First-principles data

Calculations on BeAg2SnTeS3 (#1) with DFT-r2SCAN yield an E_f of -0.5 eV/atom.

Calculations on MnP-type PdSi (Pnma) with rMS-RPBEl yield an E_f of -0.6 eV/atom. Experiment gives it a formation enthalpy of -57.7 kJ/mol, or -0.299 eV/atom (298 K).

With DFT-r2SCAN, we obtain for CaPb2 (#62) an E_f of -0.4 eV/atom.

With DFT-r2SCAN, we obtain for AlGa3S4Se2 (#8) an E_f of -0.9 eV/atom.